r2SCAN meta-GGA predicts that Ta2Zn2KF15 in R-3c has a calculated density of 4.49 g/cm³, an energy above the convex hull of competing phases of 40 meV/atom and an E_coh per atom of 4.84 eV per atom.
r2SCAN meta-GGA gives ordered Ba0.5Sr0.5ThSc2PtGeN in Pmma a calculated density of 7.62 g/cm³, an energy above the convex hull of competing phases of 104 meV/atom, an E_coh per atom of 5.54 eV per atom and an electronic DOS g(EF) of 0.57 per eV per atom.
r2SCAN meta-GGA predicts that NiFe3Zr2(10-12) in P6_3/mmc has a surface energy of 2.31 J m-2.
r2SCAN meta-GGA gives the (102) surface of CdBe3Te4 in I-42m an ionization potential of 5.55 eV.
r2SCAN+rVV10 gives ordered Sr0.5Ca0.5O in R-3m an enthalpy of formation of -3.13 eV per atom.
r2SCAN+rVV10 predicts that WMgN2 in R-3m has a magnetization M of 0.00 Bohr magnetons per atom.
RPBE predicts that Hg2Cu3Pd2(0 1 0) in Cmmm (remark: relaxed again to a volume 8% larger than its try's) has a RPBE adsorption energy of O of 2.51 eV, a RPBE adsorption energy of OOH of 4.13 eV and an O adsorption energy minus OOH adsorption energy (RPBE) of -1.62 eV.
r2SCAN meta-GGA predicts that CuYSeS in Pnma has a magnetization M of 0.00 Bohr magnetons per atom.
r2SCAN+U gives V2Mg3O5 in C2/m a maximum local moment m_max of 2.18 Bohr magnetons, a spontaneous magnetization of 0.00 T and a ferromagnetic stabilization energy relative to the lowest competing magnetic order of -204 meV per magnetic atom.
r2SCAN+rVV10 gives Y2SrTe4 in R-3m a magnetization M of 0.00 Bohr magnetons per atom.
r2SCAN+rVV10 predicts that the (311) surface of Pb2TiO6 in Pbcn has an ionization potential (semilocal DFT) of 7.85 eV and a semilocal electron affinity χ = E_vac − EC of 6.62 eV.
r2SCAN+U gives K2V(PO4)2 in C2/m a calculated density of 2.86 g/cm³.
r2SCAN meta-GGA gives Ga5Li6N7(0001) in R3m (remark: may be polar) a surface energy of 0.86 J m-2.
r2SCAN meta-GGA gives K8Zn4Ge4O17 in P2_1 a r2SCAN-calculated ε_inf of 2.90.
r2SCAN meta-GGA predicts that PdRh2Mg5 in P4mm has a magnetization M of 0.00 Bohr magnetons per atom.
r2SCAN meta-GGA gives GaCr4B4 in Pmmm an enthalpy of formation of -0.32 eV per atom.
r2SCAN meta-GGA predicts that a neutral vacancy on the O sublattice in VBeLiO4 in R3 has a net magnetic moment of the vacancy supercell relative to the pristine supercell of 2 Bohr magnetons.
r2SCAN+rVV10 predicts that InSc2CuS4 in Pmma has a cell volume per atom of 20.0 Å³ per atom.
r2SCAN meta-GGA gives VCrN2(10-12) in P6_3/mmc a surface energy of 2.59 J m-2.
r2SCAN meta-GGA gives AgPt7Y6(3-2-12) in R-3 a work function of 3.53 eV.
r2SCAN meta-GGA predicts that marcasite-type CoSe2 has a computed E_gap of 0.00 eV. As measured, CoSe2 (pyrite, Pa-3) has a band gap of 0 eV (a metal, no gap).
r2SCANh gives PbCu5MgCa6P5 in P-62m an enthalpy of formation of -0.87 eV per atom.
r2SCAN meta-GGA predicts that a neutral Cu vacancy in Cu2HgSnSe3S in Cm has a net magnetic moment of the vacancy supercell relative to the pristine supercell of 0.00 Bohr magnetons.
r2SCAN+rVV10 predicts that HgU2O16Se3 in P-1 has a magnetization M of 0.00 Bohr magnetons per atom.